DFT results

Formula & Symmetry & Case & Theory & Real part of the film's complex refractive index at 210 nm & Film extinction coefficient at 210 nm \\
\hline
HoGa intermetallic & Cmcm & gap: HSE06, wavelength: 210, period: 100, width: 30, height: 150 & r2SCAN, with independent particles & 1.73 & 2.45 \\